formula; space group; functional; result
Ba4ZnSi3; Pmm2; r2SCAN meta-GGA; "nearest-neighbour bond length d(Zn–Si) 2.52 angstrom; nearest-neighbour spacing d(Si–Si) 2.54 angstrom; nearest-neighbour bond length d(Ba–Si) 3.41 angstrom; nearest-neighbour bond length d(Ba–Zn) 3.44 angstrom"
MoPd2; Immm; r2SCAN meta-GGA; "nearest-neighbour spacing d(Pd–Pd) 2.72 angstrom; nearest-neighbour spacing d(Mo–Mo) 2.74 angstrom"
NbGaAl; Cmcm; r2SCAN meta-GGA; "nearest-neighbour spacing d(Al–Al) 2.69 angstrom; nearest-neighbour bond length d(Nb–Ga) 2.69 angstrom"
MgIrBr6; C2/m; r2SCAN+rVV10; "nearest-neighbour bond length d(Ir–Br) 2.46 angstrom; nearest-neighbour bond length d(Mg–Br) 2.63 angstrom"
MnNb2Se6; C2/m; r2SCAN+rVV10; "nearest-neighbour bond length d(Mn–Se) 2.41 angstrom; nearest-neighbour bond length d(Nb–Se) 2.62 angstrom"
Ba2Pd4GeBi3; P-4m2; r2SCAN+rVV10; "nearest-neighbour bond length d(Pd–Bi) 2.69 angstrom; nearest-neighbour bond length d(Pd–Ge) 2.69 angstrom; nearest-neighbour bond length d(Ba–Ge) 3.60 angstrom"
NaUNpS4; Imma; r2SCAN+rVV10; "nearest-neighbour bond length d(U–S) 2.70 angstrom; nearest-neighbour bond length d(Na–S) 2.75 angstrom; nearest-neighbour bond length d(Np–S) 2.79 angstrom"
Na2TlNpCl6; R3; r2SCAN+rVV10; "nearest-neighbour bond length d(Na–Cl) 2.72 angstrom; nearest-neighbour bond length d(Np–Cl) 2.75 angstrom; nearest-neighbour bond length d(Tl–Cl) 3.10 angstrom"
Mn3Sc3S8; C2/m; r2SCAN meta-GGA; "nearest-neighbour bond length d(Mn–S) 2.37 angstrom; nearest-neighbour bond length d(Sc–S) 2.55 angstrom"
CdPt(PO4)2; C2/m; r2SCAN meta-GGA; "nearest-neighbour bond length d(P–O) 1.50 angstrom; nearest-neighbour bond length d(Pt–O) 1.98 angstrom; nearest-neighbour bond length d(Cd–O) 2.20 angstrom"
Ta5Nb4Ir; P4/mmm; r2SCAN meta-GGA; "nearest-neighbour bond length d(Ta–Ir) 2.79 angstrom; nearest-neighbour bond length d(Ta–Nb) 2.83 angstrom"
VCrAl; C2/m; r2SCAN meta-GGA; "nearest-neighbour bond length d(V–Cr) 2.58 angstrom; nearest-neighbour bond length d(Cr–Al) 2.64 angstrom"
Cr2MoO8; Cmm2; r2SCAN+U+rVV10; "nearest-neighbour bond length d(Cr–O) 1.55 angstrom; nearest-neighbour bond length d(Mo–O) 1.69 angstrom"
Ag3SBr; Cmcm; r2SCAN meta-GGA; "nearest-neighbour bond length d(Ag–S) 2.48 angstrom; nearest-neighbour bond length d(Ag–Br) 2.84 angstrom"
CeZr7O16; P1; r2SCAN meta-GGA; "nearest-neighbour bond length d(Zr–O) 2.02 angstrom; nearest-neighbour bond length d(Ce–O) 2.16 angstrom"
Ba2ThMoO6; I4/m; r2SCAN+U; "nearest-neighbour bond length d(Mo–O) 2.02 angstrom; nearest-neighbour bond length d(Th–O) 2.27 angstrom; nearest-neighbour bond length d(Ba–O) 2.81 angstrom"
Gd2Ge2O7; P41212; r2SCAN meta-GGA; "nearest-neighbour bond length d(Ge–O) 1.74 angstrom; nearest-neighbour bond length d(Gd–O) 2.25 angstrom"
Ta2FePt9; P4/mmm; r2SCAN meta-GGA; "nearest-neighbour bond length d(Ta–Pt) 2.70 angstrom; nearest-neighbour spacing d(Pt–Pt) 2.78 angstrom; nearest-neighbour bond length d(Fe–Pt) 2.80 angstrom"
Hf4GaBi; I422; r2SCAN meta-GGA; "nearest-neighbour bond length d(Ga–Bi) 2.74 angstrom; nearest-neighbour spacing d(Hf–Hf) 2.90 angstrom"
LaNiCu2Zn; Imm2; r2SCAN meta-GGA; "nearest-neighbour bond length d(Ni–Cu) 2.43 angstrom; nearest-neighbour bond length d(Ni–Zn) 2.45 angstrom; nearest-neighbour bond length d(La–Ni) 3.04 angstrom"
YMg5Rh6; Cmmm; r2SCAN meta-GGA; "nearest-neighbour bond length d(Mg–Rh) 2.67 angstrom; nearest-neighbour bond length d(Y–Rh) 2.77 angstrom"
CsTl2AgTe2; Pmc21; r2SCAN+rVV10; "nearest-neighbour bond length d(Ag–Te) 2.78 angstrom; nearest-neighbour bond length d(Tl–Te) 3.25 angstrom; nearest-neighbour bond length d(Cs–Te) 3.77 angstrom"
C12H16BrFN2Pd; P-1; r2SCAN+rVV10; nearest-neighbour bond length d(H–Br) 2.44 angstrom
Zr2NbGa; P4/mmm; r2SCAN meta-GGA; "nearest-neighbour bond length d(Zr–Ga) 2.94 angstrom; nearest-neighbour bond length d(Zr–Nb) 2.95 angstrom"